First-principles data

Q: What does DFT-r2SCAN give for Li2La2Ti3O10 in I4/mmm?
A: The electron mass (in the ab plane) is 0.44 m_e.